First-principles data

the gas-phase reaction Sc(iBu)Cl2 → ScCl2 + iBu was studied in a collision-limit estimate on PBE0-D3(BJ) (remark: not checked against measurements), where its upper bound on log10(k∞/s⁻¹) at 200 °C equals -11.3, its upper bound on log10(k∞/s⁻¹) at 300 °C equals -5.8 and its upper bound on log10(k∞/s⁻¹) at 400 °C equals -2.0.

A full inhibitor layer of trimethoxy(propyl)silane (bound by Si(nPr)(OMe)3 → SiC5H13O2* + CH2O* + ½ H2) on W(110) (clean surface) (A = 1.48 nm², θ = 2.0 molecules nm⁻²) was studied in r2SCAN+rVV10, where its vacuum level relative to the Fermi level, E<sub>vac</sub> − E<sub>F</sub> equals 2.89 eV.

Within r2SCAN-D4//ωB97X-D3(BJ), the gas-phase dissociation AlMe(NMe2)2 → Al(NMe2)2 + CH3 (remark: not checked against measurements) is found to have a dissociation energy at 0 K of 3.30 eV.

Within r2SCAN on HSE06 geometries, a C atom occupying an Al lattice site neighboring a H interstitial in corundum (alumina) (charge +1, spin 1/2, about C1 symmetry, nucleus: H with 1 O at 0.98 Å, part of the defect, 2.16 Å from the atom with the most spin) (remark: this charge is never the stable one) is found to have an isotropic component of the ¹H hyperfine tensor of 0.80 MHz, an electron–nuclear dipolar coupling A<sub>dip</sub> of ¹H (A∥ = A<sub>iso</sub> + 2A_dip) of 4.01 MHz and a local spin population from Voronoi analysis of 0.007 electrons.

A Si dangling bond (backed by two Si and one Ge, a model of the Pb1 centre) near the interface of SiO<sub>2</sub> on strained Si<sub>0.75</sub>Ge<sub>0.25</sub>(001), lattice-matched in-plane to Si (1.0 Å into the Si0.75Ge0.25 from interface 1, total charge 0, reaction: Si• + H2O → Si-OH + H) was studied in hybrid DFT (HSE06) (remark: one path at one site in one model; the released atom ends up bonded, not free; not checked against measurements), where its forward barrier height equals 2.02 eV, its activation energy for the reverse reaction, E<sub>a</sub>,r equals 1.94 eV and its reaction energy equals 0.08 eV.

The band of the Si-H stretch of SiH2 bonded to two Si (2 modes per cell) at the reacting site after the step Si2H6(g) → Si2H5* + H* (at two bonded surface atoms (bare Si and bare Si)) on Si(110) surface with all other sites capped by H (supercell cross-section 1.3 nm²) was studied in r2SCAN+rVV10 (remark: the product may have lower forms), where its harmonic wave number of the lowest-energy mode in the band equals 2156 1/cm, its harmonic frequency ω of the band's highest-frequency mode equals 2179 1/cm, its band position in the harmonic approximation with the electric vector perpendicular to the surface equals 2158 1/cm and its band position (harmonic, electric vector parallel to the surface) equals 2170 1/cm.

Within RPBE//rev-vdW-DF2, the formation of 2 O* from surface-bound O<sub>2</sub> on the (0001) facet of Ru with C<sub>2</sub>H<sub>5</sub> already adsorbed at an areal density of 2.9 nm⁻² (cell cross-section 1.02 nm^2) (remark: the layer rearranges into a higher form than its reference, and a lower one may exist; the search may have missed a lower arrangement of the layer; any barrier to entering the layer is left out; no saddle, as the path falls straight to the products) is found to have an apparent barrier along the proposed path, referenced to the gas-phase reactant of -1.09 eV.

Within DD-PBE0, amorphous In-Zn-O (In:Zn = 1:3) containing one interstitial O<sub>2</sub> molecule (at a site beside a void where it rests at charge 0 as a triplet O2 molecule, with O bonded to Zn at 2.36 Å, and O bonded to Zn at 2.31 Å) (remark: a learned potential made the glass; not checked against measurements, and a related check on crystals missed; one site in one model; includes a lasting rearrangement of the glass) is found to have a correlation energy U of 0.45 eV.

An Al atom (in C2H6Al; bonded to 2 C, and to 3 Rh of the surface) of reacted AlHMe2 (split into C2H6Al (on Rh) and H (on Rh)) on bare Rh(111) (coverage 1.01 per nm²) was studied in r2SCAN on r2SCAN+rVV10 geometries (remark: other products may be lower), where its ground-state Bader charge of Al equals 2.08 e, its Q<sub>Bader</sub> of Al (final state, incl. core-hole charge) equals 1.36 e and its increase in the adsorbate's Bader electron population with the core hole (an overestimate of the charge transfer) equals 1.50.

Within PBEsol (partly with r2SCAN force constants) + T-matrix and Boltzmann transport, a Si atom occupying a P lattice site in zinc blende indium phosphide (1×10²⁰ cm⁻³ of defects in the -1 charge state, neglecting phonon-carrier scattering) (remark: the same calculation in r2SCAN missed its lab check on dopants that give free carriers; the defect's scattering is probably a little low; the change in the bonds probably reaches beyond the atoms calculated) is found to have a κ<sub>lat</sub> at 300 K with the defect modeled as a pure force-constant perturbation of 38.3 W m⁻¹ K⁻¹.

Within transition-state theory on optB88-vdW//r2SCAN+rVV10, the reaction Ru(PhEt)(Et-chd·H)* + H2 → RuH(PhEt)(Et-chd·H)* + H* (with that H on an atom that held the fragment) on Cu2O(100) with 5.6 bridging OH per nm² (a model of copper's native oxide), carrying the product of O-H* + Ru(PhEt)(Et-chd) → O-Ru(PhEt)(Et-chd·H)* (lateral cell area 1.43 nm², under 10 Pa of gas) (remark: not checked against measurements; a lower path may exist; with estimated vibrations) is found to have a log10(k/s⁻¹) from the adsorbed state at 250 °C of 0.3.

The reaction La* + 3 F* + en(g) → La vacancy + LaF3(en)(g) (en = ethylenediamine) at a top La atom (originally bonded to 9 F) on (0001) LaF<sub>3</sub> (1.33 nm^2 surface supercell) was studied in r2SCAN+rVV10 (remark: not checked against measurements), where its overall reaction energy, normalised to the number of atoms removed equals 4.72 eV.

the gas-phase ion-pair formation e⁻ + MoOS2 → MoOS⁺ + S⁻ + e⁻ was studied in r2SCAN-D4//ωB97X-D3(BJ) (remark: not checked against measurements), where its thermochemical threshold E<sub>th</sub>(0 K) equals 10.58 eV.

amorphous In-Zn-O (In:Zn = 1:5) containing one interstitial O<sub>2</sub> molecule (averaged over sites bordering voids, Fermi level at the bottom of the conduction band, O<sub>2</sub> gas as reference) was studied in DFT (r2SCAN) (remark: a learned potential made the glass; not checked against measurements, and a related check on crystals missed; without dispersion), where its formation energy of the defect in the -1 charge state equals 0.34 eV and its formation energy of the defect in the -2 charge state equals 0.23 eV.

An As interstitial in gamma-indium monoselenide was studied in DD-RSH-CAM (remark: a lower state may be missing; this method missed its lab check), where its transition level ε(+/0) measured from the VBM equals 0.54 eV, its transition level ε(+/0) measured down from the CBM equals 0.90 eV, its transition level ε(0/-) measured from the VBM equals 0.95 eV and its transition level ε(0/-) measured down from the CBM equals 0.49 eV.

Within B2GP-PLYP-D3(BJ)//ωB97X-D3(BJ), gaseous Ta(NEtMe)⁺ (quartet, rearranged, cation of: (ethylmethylamido)tantalum) (remark: the doublet is spin-contaminated, so the true gap may differ much; a ground state's spin is unsure) is found to have a doublet–quartet electronic energy gap (E<sub>D</sub> − E<sub>Q</sub>) of 0.13 eV.

Within rev-vdW-DF2//r2SCAN+rVV10, the reaction Hf(NMe2)4 → C8H23HfN4* + H* (by C-H scission; Hf(NMe2)4 = tetrakis(dimethylamido)hafnium) at a full inhibitor layer of acetylacetone (enol) (bound by Hacac → C5H7O2* + ½ H2; 3.3 per nm²), less one molecule per cell, on Mo(110) (clean surface) (simulation cell cross-section 1.54 nm²) (remark: not checked against measurements) is found to have a ΔE<sub>rxn</sub> (separated reactants → adsorbed products) of -0.52 eV.

the gas-phase ion-pair formation e⁻ + MoO2(NH2) → MoO(NH2)⁺ + O⁻ + e⁻ was studied in CCSD(T)//ωB97X-D3(BJ) (remark: not checked against measurements; some of this molecule's thresholds have a large triples correction), where its thermochemical threshold E<sub>th</sub>(0 K) equals 12.95 eV.

Within rev-vdW-DF2, the reaction Cu(CF3C(O)CC(CF3)O)(hfac)* → Cu(hfac)* + CF3C(O)CC(CF3)O* on Cu(111) (hfac: hexafluoroacetylacetonate) (remark: this method missed its lab check; the saddle has no imaginary mode on a rigid slab) is found to have a reaction barrier measured from the adsorbed reactant of 0.11 eV.

Within ωB97M-V//ωB97X-D3(BJ), e + TaCl<sub>4</sub>(NC<sub>4</sub>H<sub>8</sub>) → NC<sub>4</sub>H<sub>8</sub> + TaCl<sub>4</sub>+ + 2e (dissociative ionization, gas phase) (ligand: pyrrolidino) (remark: not checked against measurements) is found to have a thermochemical threshold E<sub>th</sub>(0 K) of 10.50 eV.

Within transition-state theory on HSE06-D3(BJ)//r2SCAN+rVV10, MoO2Cl2 adsorbed on a full inhibitor layer of hexamethyldisilazane (bound by SiMe3(NHSiMe3) + H* → SiC3H9* + SiC3H11N; 2.8 per nm²) on amorphous SiO2 with 4.1 OH per nm² (1.45 nm² cell, gas at 10 Pa) (remark: not checked against measurements; one patch of a glass that a learned potential made; the slab has a lower form; with estimated vibrations) is found to have a log10(θ) at adsorption-desorption equilibrium for the intact molecule, 400 °C, reactions ignored of -9.3.

Within DLPNO-CCSD(T)/CBS//B3LYP-D4 plus ωB97M-V/SMD solvation, the aqueous cleavage of the Si-C bond of Si(OH)3-CH=CH2 (a cluster model of a low-k film, as made or after a plasma) by HF (adduct-free direct alternative to the lowest reaction path identified, at 1 M etchant with 3 more explicit waters) (remark: this method missed its lab check) is found to have a ΔG‡(25 °C, largest rise from reactants or any earlier minimum) of 166.3 kJ/mol.

Within a collision-limit estimate on ωB97M-V//PBE0-D3(BJ), the gas-phase reaction TiCl(OH)3 → Ti(OH)3 + Cl (remark: not checked against measurements) is found to have an upper bound on log10(k∞/s⁻¹) at 200 °C of -26.8, an upper bound on log10(k∞/s⁻¹) at 300 °C of -19.2 and an upper bound on log10(k∞/s⁻¹) at 400 °C of -13.8.

Within ωB97M-V/SMD//B3LYP-D4, the second intermediate in the aqueous cleavage of the Si-Ge bond of Si(GeH3)(OH)2-GeH3 (a cluster model of SiGe) by H3PO4 (3 further explicit waters, etchant at 1 mol/L, associative path; at this point: with the bond broken and a new group on the center) is found to have an intrinsic atomic orbital partial charge on the central silicon atom of 1.54 e and an intrinsic atomic orbital (IAO) charge of the departing germanium of -0.27 e.